Calculated properties

Task: estimate the r2SCAN result for orthorhombic Sc5WRu6 in Cmmm, No. 65.
Answer: theoretical band gap 0.00 eV